Simulation summary

Compound & Case & Method & Remark & Result \\
\hline
SiMe3(NMe2) adsorbed on bare α-MoO3(010) & coverage 0.77 × 10¹⁴ cm⁻², molecular state & r2SCAN+rVV10 & not checked against measurements; the gap nearly closes, so it's sensitive to the cell and method; at best metastable, as a reacted form is lower in r2SCAN+rVV10 & binding energy to the surface (negative if bound) -0.74 eV \\
CF on clean Ge(100)-p(2×2) with buckled dimers & coverage 0.78 × 10¹⁴ cm⁻², molecular state & RPBE-D3//r2SCAN+rVV10 & the same calculation in r2SCAN+rVV10 missed its lab check; at best metastable, as a reacted form is lower in r2SCAN+rVV10 & binding energy to the surface (negative if bound) -2.27 eV \\
(2,4-dimethylpentadienyl)(ethylcyclopentadienyl)ruthenium adsorbed on α-cristobalite SiO2(101) with 2.4 OSiMe3 and 2.4 OH per nm² & coverage 0.61 × 10¹⁴ cm⁻², molecular state & RPBE-D3//r2SCAN+rVV10 & not checked against measurements; distant slab atoms move, so it may depend on the cell's size; one of several forms of this termination & binding energy to the surface (negative if bound) -0.55 eV \\
N$_{2}$O adsorbed at the a-Si$_{3}$N$_{4}$ surface with 4.3 nm⁻² NH$_{2}$ and 4.3 nm⁻² NH & coverage 0.86 × 10¹⁴ cm⁻², molecular state & r2SCAN+rVV10 & not checked against measurements; one small patch, and a learned potential made the glass; the surface is metastable, as it has a lower form & binding energy to the surface (negative if bound) -0.39 eV \\
HBr adsorption on Si(100)-2×1 with a single Cl on each atom of every dimer & coverage 0.85 × 10¹⁴ cm⁻², molecular state & rev-vdW-DF2//r2SCAN+rVV10 & not checked against measurements & binding energy to the surface (negative if bound) -0.14 eV \\
NH2 adsorbed on fluorinated monoclinic HfO2(001), with 7.6 bridging F per nm² & coverage 0.95 per nm², intact & rev-vdW-DF2//r2SCAN+rVV10 & not checked against measurements; one of several forms of this termination; the surface is metastable, as it has a lower form & binding energy to the surface (negative if bound) -1.26 eV \\
Al(OMe)3 adsorbed on hydroxylated α-Al2O3(0001), with 15.3 bridging OH per nm² & coverage 0.73 per nm², intact & RPBE-D3//r2SCAN+rVV10 & not checked against measurements; counts from the monomer, though the vapour can be largely dimers & binding energy to the surface (negative if bound) -2.41 eV \\
NiCp2 adsorbed on Ni/Si-terminated NiSi(010) (axes b < a < c) & - & r2SCAN+rVV10//rev-vdW-DF2 & the same calculation in rev-vdW-DF2 missed its lab check & ΔE$_{ads}$ (negative for stable adsorption) -2.06 eV; energy of formation from Ni(s), CH$_{4}$(g) and H$_{2}$(g) 12.00 eV \\
W(NtBu)2(NMe2)2 adsorbed on Ru(0001), with a full layer of H in fcc hollows & coverage 0.63 × 10¹⁴ cm⁻², molecular state & r2SCAN+rVV10 & not checked against measurements & binding energy to the surface (negative if bound) -1.01 eV \\
cyclo[CH2CH2CH2CH2CH2] adsorbed on Al/Rh-terminated RhAl(110) & - & optB88-vdW//rev-vdW-DF2 & the same calculation in rev-vdW-DF2 missed its lab check & ΔE$_{ads}$ (negative for stable adsorption) -0.64 eV; E$_{form}$ using CH$_{4}$ gas and H$_{2}$ gas as references 2.84 eV \\
octafluorocyclobutane adsorbed on bare θ-TaN(0001), ending in Ta & coverage 1.12 × 10¹⁴ cm⁻², molecular state & vdW-DF2 & the same calculation in r2SCAN+rVV10 missed its lab check; the surface is metastable, as it has a lower form; at best metastable, as a reacted form is lower in r2SCAN+rVV10 & binding energy to the surface (negative if bound) -0.29 eV \\
pyridine adsorbed on bare anatase TiO2(101) & coverage 0.86 × 10¹⁴ cm⁻², molecular state & HSE06-D3//r2SCAN+rVV10 & - & binding energy to the surface (negative if bound) -1.43 eV \\
Ru(tmm)(CO)3 adsorbed on Al-terminated RuAl(100) & tmm: trimethylenemethane & rev-vdW-DF2 & this method missed its lab check & ΔE$_{ads}$ (negative for stable adsorption) -1.53 eV; formation energy ΔE$_{f}$ with respect to solid ruthenium and gaseous CH$_{4}$, H$_{2}$O and H$_{2}$ 8.74 eV \\
hexafluorobutadiene adsorbed on bare monoclinic ZrO2(-111) & coverage 0.75 × 10¹⁴ cm⁻², molecular state & r2SCAN+rVV10 & not checked against measurements; at best metastable, as a reacted form is lower in r2SCAN+rVV10 & binding energy to the surface (negative if bound) -1.93 eV \\
MoOCl$_{4}$ adsorbed on the (110) facet of tetragonal-phase MoSi$_{2}$ terminated by molybdenum and silicon & - & r2SCAN+rVV10//rev-vdW-DF2 & the same calculation in rev-vdW-DF2 missed its lab check & ΔE$_{ads}$ (negative for stable adsorption) -5.16 eV; formation energy ΔE$_{f}$ with respect to solid molybdenum and gaseous HCl, H$_{2}$O and H$_{2}$ -5.85 eV \\
CH$_{3}$/Rh(211) adsorption system & - & optB88-vdW//rev-vdW-DF2 & the same calculation in rev-vdW-DF2 missed its lab check & ΔE$_{ads}$ (negative for stable adsorption) -2.35 eV; E$_{form}$ using CH$_{4}$ gas and H$_{2}$ gas as references 0.07 eV \\
O$_{2}$(ad) on an Ir(111) slab preloaded with 3.1 acac ligands per nm² & 1.61 nm² cell, acac: acetylacetonate & rev-vdW-DF2 & this method missed its lab check on clean surfaces; the layer rearranges into a lower form than its reference; an adsorbed state may be short-lived; the layer has a lower arrangement that the search missed; the search may have missed a lower arrangement of the layer & ΔE$_{ads}$ (negative for stable adsorption) -1.47 eV \\
CH$_{3}$CH$_{2}$OH adsorbed on Mo(110) already carrying 5.3 Br adatoms per square nanometre & periodic surface cell of 1.12 square nanometres & optB88-vdW//rev-vdW-DF2 & the same calculation in rev-vdW-DF2 missed its lab check on clean surfaces; the layer rearranges into a higher form than its reference, and a lower one may exist & ΔE$_{ads}$ (negative for stable adsorption) -0.83 eV; change in adsorption energy relative to the clean surface (positive = weaker binding) 0.13 eV \\
BH$_{3}$ adsorbate on a clean NiAl(110) substrate & coverage 1.08 × 10¹⁴ cm⁻², molecular state & vdW-DF2 & the same calculation in r2SCAN+rVV10 missed its lab check; counts from the monomer, though the vapour can be largely dimers & binding energy to the surface (negative if bound) -0.75 eV \\
RuCpEt(CO)2 adsorbed on diamond(100)-(2×1), with one H on each dimer atom & coverage 0.99 × 10¹⁴ cm⁻², molecular state & RPBE-D3//r2SCAN+rVV10 & not checked against measurements & binding energy to the surface (negative if bound) -0.57 eV \\
Al(CH$_{3}$)$_{3}$/Ni(111) adsorption system & - & rev-vdW-DF2 & this method missed its lab check; some starts fell apart, so it may be short-lived & ΔE$_{ads}$ (negative for stable adsorption) -1.50 eV; energy of formation from Al(s), CH$_{4}$(g) and H$_{2}$(g) 0.51 eV \\
Ta(NtBu)(NEt2)3 adsorbed on bare bixbyite Y2O3(111) & coverage 0.52 × 10¹⁴ cm⁻², molecular state & ωB97M-V//r2SCAN+rVV10 & not checked against measurements & binding energy to the surface (negative if bound) -3.17 eV \\
acetic acid adsorbed on fluorinated bixbyite In2O3(111), with 3.4 bridging F per nm² & coverage 0.56 per nm², intact & r2SCAN+rVV10 & not checked against measurements & binding energy to the surface (negative if bound) -1.59 eV \\